{"compound": "Ag5La", "space_group": "F-43m", "method": "MS2", "electronic density of states near the Fermi level (within about 0.2 eV) [states/eV per atom]": 0.549}
{"compound": "C40 TaSi2", "space_group": "P6222", "system": "at 10 GPa", "method": "rVV10", "electronic density of states near the Fermi level (within about 0.2 eV) [states/eV per atom]": 0.329}
{"compound": "Ga2NiBa", "space_group": "R-3m", "method": "DFT-PBEsol", "electronic density of states near the Fermi level (within about 0.2 eV) [states/eV per atom]": 0.742, "⟨vF⟩ [10⁵ m/s]": 4.393, "Drude plasma energy ħω_p averaged over directions [eV]": 4.744, "Drude plasma frequency for light polarized in the basal plane [eV]": 5.351, "c-axis unscreened plasma energy [eV]": 3.203, "⟨ρλ⟩ (orientational average) [10⁻¹⁶ Ω m²]": 11.73}
{"compound": "MoTi2Hf", "space_group": "Immm", "method": "DFT-PBEsol", "electronic density of states near the Fermi level (within about 0.2 eV) [states/eV per atom]": 1.169, "⟨vF⟩ [10⁵ m/s]": 3.025, "shear modulus (VRH average) [GPa]": 58.06, "VRH-averaged elastic modulus E [GPa]": 152.2, "VRH Poisson's ratio": 0.311, "polycrystalline longitudinal sound velocity [km s⁻¹]": 4.888}
{"compound": "GaCdZr4", "space_group": "I422", "system": "uniaxial strain ε = -2% along [110]", "method": "rev-vdW-DF2", "electronic density of states near the Fermi level (within about 0.2 eV) [states/eV per atom]": 1.240}
{"compound": "GaCu5", "space_group": "Cmmm", "system": "biaxially strained by +1% in the (001) plane", "method": "DFT (LDA)", "electronic density of states near the Fermi level (within about 0.2 eV) [states/eV per atom]": 0.313}
{"compound": "Pd", "space_group": "Fm-3m", "system": "+3.6% uniaxial strain along [110], other dimensions held", "method": "DFT-r2SCAN", "electronic density of states near the Fermi level (within about 0.2 eV) [states/eV per atom]": 2.177, "⟨vF⟩ [10⁵ m/s]": 2.879, "Drude plasma energy ħω_p averaged over directions [eV]": 7.136, "⟨ρλ⟩ (orientational average) [10⁻¹⁶ Ω m²]": 4.536, "strain-induced change in total energy [meV per atom]": 13.47, "σ (uniaxial, tension positive) [GPa]": 7.479, "experiment": "unstrained Pd (Fm-3m): plasma energy = 6.5 eV (crystalline, Drude range up to 0.16 eV, damping 0.16 eV, optical)"}
{"compound": "Mo4W3Ta", "space_group": "Pmmm", "system": "(100) in-plane biaxial strain of +1.5%, no out-of-plane cell relaxation", "method": "rev-vdW-DF2", "electronic density of states near the Fermi level (within about 0.2 eV) [states/eV per atom]": 0.549}
{"compound": "CdNaAs", "space_group": "P-6m2", "method": "DFT-HSE06", "electronic density of states near the Fermi level (within about 0.2 eV) [states/eV per atom]": 0.038}
{"compound": "GaBi3P4", "space_group": "Pm", "method": "DFT-r2SCAN", "electronic density of states near the Fermi level (within about 0.2 eV) [states/eV per atom]": 0.210}
{"compound": "Ti2Au2CuZnAl2", "space_group": "P-4m2", "method": "DFT-r2SCAN", "electronic density of states near the Fermi level (within about 0.2 eV) [states/eV per atom]": 0.552}
{"compound": "ZrHf2CN2", "space_group": "P3m1", "system": "uniaxial strain ε = +1.5% along [11-20]", "method": "DFT-HSE06", "electronic density of states near the Fermi level (within about 0.2 eV) [states/eV per atom]": 0.225, "strain-induced change in total energy [meV per atom]": 3.820, "σ (uniaxial, tension positive) [GPa]": 6.393}
{"compound": "AgPtZrMg", "space_group": "F-43m", "method": "DFT-HSE06", "electronic density of states near the Fermi level (within about 0.2 eV) [states/eV per atom]": 0.570, "⟨vF⟩ [10⁵ m/s]": 5.059, "shear modulus (VRH average) [GPa]": 37.80, "VRH-averaged elastic modulus E [GPa]": 103.2, "elastic constant C11 [GPa]": 161.3, "elastic constant C12 [GPa]": 111.3}
{"compound": "Sc4GeSe2Te", "space_group": "P2/m", "method": "DFT-HSE06", "electronic density of states near the Fermi level (within about 0.2 eV) [states/eV per atom]": 0.306}
{"compound": "IrCoGe2", "space_group": "Pmc21", "method": "r2SCAN+rVV10", "remark": "doubtful: the average over energy may be far from the value at the Fermi level itself, and can even change the other way", "electronic density of states near the Fermi level (within about 0.2 eV) [states/eV per atom]": 0.358}
{"compound": "IrCr2", "space_group": "Cmcm", "system": "shear strain of +3.38% between the [100] and [010] directions", "method": "PBEsol+SOC", "electronic density of states near the Fermi level (within about 0.2 eV) [states/eV per atom]": 1.216}
{"compound": "CuLaBaO4", "space_group": "I4mm", "method": "HLE17", "electronic density of states near the Fermi level (within about 0.2 eV) [states/eV per atom]": 0.306}
{"compound": "CuZnHf2", "space_group": "P4/mmm", "method": "DFT-HSE06", "electronic density of states near the Fermi level (within about 0.2 eV) [states/eV per atom]": 0.804, "⟨vF⟩ [10⁵ m/s]": 2.847}
{"compound": "Zr2N2Te", "space_group": "P63/mmc", "system": "at 15 GPa", "method": "DFT (LDA)", "electronic density of states near the Fermi level (within about 0.2 eV) [states/eV per atom]": 0.091}
{"compound": "NbW2HfSi4", "space_group": "Pmm2", "method": "DFT-PBEsol", "electronic density of states near the Fermi level (within about 0.2 eV) [states/eV per atom]": 0.528}
{"compound": "Mo2GeSi3", "space_group": "P4mm", "method": "DFT-PBEsol", "electronic density of states near the Fermi level (within about 0.2 eV) [states/eV per atom]": 0.098, "shear modulus (VRH average) [GPa]": 181.0, "VRH-averaged elastic modulus E [GPa]": 421.1, "Drude plasma energy ħω_p averaged over directions [eV]": 2.328, "Drude plasma frequency for light polarized in the basal plane [eV]": 2.139, "c-axis unscreened plasma energy [eV]": 2.666}
{"compound": "Ni3Zn", "space_group": "Pm-3m", "system": "on the lattice of Ni3Al", "method": "r2SCAN+rVV10", "electronic density of states near the Fermi level (within about 0.2 eV) [states/eV per atom]": 0.679, "⟨vF⟩ [10⁵ m/s]": 3.399, "spin polarization near the Fermi level [%]": -58.51, "largest atomic spin magnetic moment [μ_B]": 0.503}
{"compound": "tetranickel nitride", "space_group": "Pm-3m", "system": "biaxially strained by +2.4% in the (001) plane", "method": "DFT-r2SCAN", "remark": "doubtful: the cells may be in different spin or electronic states, so their differences needn't come from the stated change", "electronic density of states near the Fermi level (within about 0.2 eV) [states/eV per atom]": 1.086, "spin polarization near the Fermi level [%]": -68.60, "largest atomic spin magnetic moment [μ_B]": 1.046, "strain-induced change in total energy [meV per atom]": 1.246, "average in-plane stress (tensile positive) [GPa]": 7.063}
{"compound": "Nb", "space_group": "Fddd", "system": "+0.75% biaxial strain in the (010) plane", "method": "WC", "electronic density of states near the Fermi level (within about 0.2 eV) [states/eV per atom]": 1.108, "⟨vF⟩ [10⁵ m/s]": 5.574}